First-principles data

compound	system	functional	remark	average effective coordination number of Lu	average Lu bond length [Å]	average net Bader charge per Lu atom [e]	average change in the vectors between bonded atoms far from any dopant [Å]
freestanding (10-10)-oriented film of wurtzite AlN (P63mc, 6 cation layers thick)	3×2 cell, bare, doped with 1 Lu for Al per 92 Å² cell, dopants in the middle layers	r2SCAN+rVV10	not checked against measurements	4.0	2.118	1.84	0.01